crystal & system & method & remark & defect level (+1/0) above EV of 4H-SiC [eV] & defect level (0/-1) above EV of 4H-SiC [eV] \\
\hline
extra carbon atom in an interstitial position near the SiO₂/SiC(11̄00) boundary (4H polytype) & 1.1 Å inward from interface 1 in amorphous SiO₂, bonded to 1 C + 1 O at q = +2 and to 1 O at q = -2 & HISS & one site in one model; includes a wider rearrangement of the stack; its rebonding leaves an atom further out short of a bond; the same calculation in HSE06 missed its lab check & 1.94 & 3.05 \\